Computed values

## SmMo2Co10 [Immm]
DFT (PBE) results
volume: 12.9 Å³ per atom